Computed values

HSE06 run on NiW7 in Im-3m, cubic finished: calculated bandgap energy = 0.00 eV
evGW0@r²SCAN run on O2Sn in I4/m, tetragonal, shear strain of +3.38% between the [100] and [001] directions finished: calculated bandgap energy = 4.07 eV [observed: unstrained O2Sn (tetragonal): band gap 3.6 eV (bulk value)]
vdW-DF2 run on Ge5S3Se2 in Immm, orthorhombic finished: calculated bandgap energy = 0.00 eV
HSE06+D3(BJ) run on Sb6S4Se2Te3 in Cm finished: calculated bandgap energy = 0.56 eV
HSE06 run on AuY in Cmcm, orthorhombic finished: calculated bandgap energy = 0.00 eV
mBEEF run on Al3As2InSb2 in R3m, rhombohedral, (0001)-plane biaxial strain: -2.25%, cell clamped out of plane finished: calculated bandgap energy = 0.22 eV
PBEsol+DMFT run on C2FeSc2 in C2/m, monoclinic finished: calculated bandgap energy = 0.00 eV
DD-PBE0 run on C2Cl4N3P in Cmcm, orthorhombic, pressure: 8 GPa finished: calculated bandgap energy = 5.29 eV
HSE06 run on AgF3Mn in Pm-3m, cubic, using the AgZnF3 cell parameters finished: calculated bandgap energy = 0.00 eV
HSE12s run on HgMgTe4Zn2 in I-4, tetragonal finished: calculated bandgap energy = 1.78 eV
optB86b-vdW run on AgAs3Ge2 in Cc, monoclinic finished: calculated bandgap energy = 0.00 eV
rev-vdW-DF2 run on Hf3S8Zr in P2/m, monoclinic finished: calculated bandgap energy = 0.84 eV
HSE06 run on B7NP6 in I-4m2, -1.5% biaxial strain in the (001) plane finished: calculated bandgap energy = 1.34 eV
LDA run on Ga3AlSb4 in Cm finished: calculated bandgap energy = 0.18 eV
HSE06 run on MnN2O2 in P-3m1, trigonal finished: calculated bandgap energy = 3.50 eV
LDA run on Cu3Nb4Rh in Pmmm, orthorhombic, using the Nb4Ir3Rh cell parameters finished: calculated bandgap energy = 0.00 eV